DFT results

## BaCa2PSb in P4mm
r²SCAN results
C44: 7.83 GPa
Poisson's ratio (Hill): 0.318
longitudinal wave velocity of the polycrystalline aggregate: 3.702 km s⁻¹
transverse wave speed c_T in a polycrystalline solid: 1.913 km s⁻¹
Debye temperature derived from elastic moduli: 188.9 K

## Hf4Sb2AsP in P-3m1, (11-20) slab, 3.8 Å thick film
r²SCAN results
average nearest-neighbour interatomic distance: 2.640 Å
film thickness t from the outermost nuclear positions: 3.250 Å
closest atom–atom distance: 2.519 Å

## Ta5Nb4Ru in P4/mmm, (101) slab, 9.5 Å thick film
HSE results
vacuum work function: 3.47 eV

## GaAs in P42/mnm
HSE results
average nearest-neighbour interatomic distance: 2.446 Å
length of lattice vector a: 6.942 Å
c: 4.021 Å
average bond length from Ga to its 4 closest atoms: 2.466 Å

## cinnabar-type mercury(II) oxide, germanium dopant on an oxygen site (Ge_O), site fraction 1/12
rev-vdW-DF2 results
substitution energy E_sub: 2.28 eV

## SrNi2TeO6 in R3, neutral tellurium-site vacancy (V_Te), supercell of 40 atoms
GGA-PBEsol results
remark: doubtful: a label or description may not fit the structure that was computed
total spin moment per cell: 2 μ_B
largest on-site spin moment: 1.326 μ_B

## Zr3Fe in Cmcm, (100) slab, 4.9 Å thick film
HSEsol results
DOS within ~0.2 eV of E_F: 0.492 states/eV per atom
spin polarization around the Fermi energy: -33.05 %
largest on-site spin moment: 2.707 μ_B

## Hf2ZrC2N in P3m1, (11-20) slab, 6.5 Å thick film
LDA results
remark: doubtful: it includes the strain energy of another functional's geometry
surface energy γ: 3.75 J m-2

## HfSn3S5Se3 in Pm
SCAN+rVV10 results
remark: doubtful: it includes the strain energy of another functional's geometry
E_f: -0.72 eV per atom

## CsSrCl3 in P4/mbm
HSE results
E_f: -2.47 eV per atom

## magnesium tantalate (MgTa2O6) in P4_2/mnm, manganese dopant on a magnesium site (Mn_Mg), site fraction 1/4
EV93 results
remark: doubtful: differences from other cells or methods may come from unequal k-meshes, smearings or other settings
largest on-site spin moment: 4.452 μ_B

## LiBaOH in P4/nmm, neutral oxygen-site vacancy (V_O), supercell of 32 atoms
r²SCAN results
average outward breathing displacement of the defect's nearest neighbours: 0.119 Å
maximum displacement of a host atom from its unrelaxed position: 0.119 Å

## YScN2 in R-3m, (10-10) surface, 4.8 Å film
r²SCAN+SOC results
vacuum work function: 3.43 eV

## CoPd3 in R-3m, (11-20) slab, 6.7 Å thick film
r²SCAN results
vacuum work function: 4.45 eV

## CaYS2 in P4/mmm, (110) slab, 5.5 Å thick film
r²SCAN results
average nearest-neighbour interatomic distance: 2.756 Å
film thickness t from the outermost nuclear positions: 3.043 Å
closest atom–atom distance: 2.716 Å

## ZnAl2GeN4 in I-42m, silver dopant on a zinc site (Ag_Zn), site fraction 1/5
OFR2 results
remark: doubtful: it includes the strain energy of another functional's geometry
substitution energy E_sub: 3.56 eV

## CaNi2Ga in P63/mmc, (10-10) surface, 7.1 Å film
HISS results
DOS within ~0.2 eV of E_F: 0.333 states/eV per atom

## Y5Bi4Te in I4/m
LDA results
DOS within ~0.2 eV of E_F: 0.227 states/eV per atom

## GaAl3AsPSb2 in Cm
LDA results
volume: 24.5 Å³ per atom

## YRh4Ga6 in P-6m2, Pt substituting for Rh (9-fold site), 1 in 12
HSE results
substitution energy E_sub: -0.27 eV

## Be2Si2As3P in C2
GGA-PBEsol results
volume: 18.3 Å³ per atom

## SrAgBiSe3 in P21/m, (010) surface, 4.2 Å film
r²SCAN results
IP: 5.29 eV

## Sr2LaRh in Cm, neutral lanthanum interstitial (La_i), supercell of 36 atoms
SG4 results
DOS within ~0.4 eV of E_F: 0.895 states/eV per atom

## Hf5Co2Pt in Fmmm, silver dopant on a platinum site (Ag_Pt), site fraction 1/4
HSE results
DOS within ~0.4 eV of E_F: 0.618 states/eV per atom

## Pt5PdZn2 in Pbam, Cu substituting for Zn, 1 in 8
r²SCAN results
DOS within ~0.4 eV of E_F: 0.774 states/eV per atom

## Pb3Sn2SeTe4 in I4/mmm, (110) slab, 9.5 Å thick film
HSE results
average nearest-neighbour interatomic distance: 3.079 Å
film thickness t from the outermost nuclear positions: 6.407 Å
closest atom–atom distance: 2.922 Å

## TiGeTe4, atomically thin sheet
HSEsol+SOC results
EA: 3.94 eV

## AgCuSn in F-43m, (110) slab, 8.6 Å thick film
r²SCAN results
average nearest-neighbour interatomic distance: 2.607 Å
film thickness t from the outermost nuclear positions: 6.508 Å
closest atom–atom distance: 2.588 Å

## open-framework silicon (Si24), substitutional iridium atom (Ir_Si) (site 3 of 3), site fraction 1/60
HSE results
remark: doubtful
calculated widest gap in the density of states around E_F: 0.503 eV
calculated HOMO-LUMO gap: 0.503 eV
experiment: undoped Si (open-framework Si24, Cmcm): band gap 1.3 eV (quasidirect)

## La4AgAl in P4/mmm, (110) slab, 10.9 Å thick film
HSE results
DOS within ~0.2 eV of E_F: 0.904 states/eV per atom

## CrMn2InN in Cmmm, neutral Mn-on-N antisite, 30-atom cell
PBEsol+DMFT results
largest lasting magnetic moment of any d shell in the paramagnetic regime: 1.951 μ_B
largest instantaneous d-shell magnetic moment: 2.676 μ_B

## SrZnC2N4 in P2_1/m, oxygen dopant on a nitrogen site (O_N) (site 2 of 3), site fraction 1/16
SevenNet-l3i5 (machine-learned potential) results
substitution energy E_sub: -1.90 eV